According to r2SCAN meta-GGA, Bi substituting for Cd in K2CaCdSb2 [P-4m2] (1 in 4) (remark: doubtful: the moment doesn't fit the electron count, so bands are partly filled on this k-mesh) has a total magnetic moment per cell of 0.704 μ_B and a max. atomic spin moment ms of 0.227 μ_B.
At the r2SCAN+rVV10 level, substitutional Sn on the Sb site (Sn_Sb) (site 4 of 4) in rhombohedral In7As3Sb4 [No. 160] (8.33% Sn) (remark: doubtful) shows a total magnetic moment per cell of 0.330 μ_B and a max. atomic spin moment ms of 0.039 μ_B.
According to MS-B86bl, substitutional Cl on the Se site (Cl_Se) (site 1 of 2) in trigonal Hf5S8Se2 [No. 156] (1 in 6) (remark: doubtful: the moment doesn't fit the electron count, so bands are partly filled on this k-mesh) has a total magnetic moment per cell of 0.559 μ_B and a max. atomic spin moment ms of 0.109 μ_B.
At the r2SCAN meta-GGA level, a neutral S-on-Pb antisite defect (S_Pb) (next to 5 S and 1 Se) in orthorhombic Pb4S3Se [No. 42] (32-atom cell) (remark: doubtful: the moment doesn't fit the electron count, so bands are partly filled on this k-mesh) shows a total magnetic moment per cell of 1.871 μ_B and a max. atomic spin moment ms of 0.544 μ_B.
According to HSE03, a neutral Mn-site vacancy (V_Mn) in monoclinic Li2MnZrSe4 [No. 10] (32-atom cell) (remark: not the ground state) has a total magnetic moment per cell of 13 μ_B and a max. atomic spin moment ms of 4.413 μ_B.
According to MS-PBEl, substitutional Ti on the Ge site (Ti_Ge) in monoclinic GeCu2O4 [No. 15] (1 in 4) has a total magnetic moment per cell of 0.000 μ_B and a max. atomic spin moment ms of 0.668 μ_B.
According to r2SCAN meta-GGA, substitutional Bi on the Si site (Bi_Si) in beta-cristobalite SiO2 [No. 122] (25% Bi) has a total magnetic moment per cell of 1 μ_B and a max. atomic spin moment ms of 0.306 μ_B.
According to AM05, substitutional Hf on the La site (Hf_La) in monoclinic LaAl3O6 [No. 15] (1 in 4) (remark: doubtful: the moment doesn't fit the electron count, so bands are partly filled on this k-mesh) has a total magnetic moment per cell of 0.887 μ_B and a max. atomic spin moment ms of 0.520 μ_B.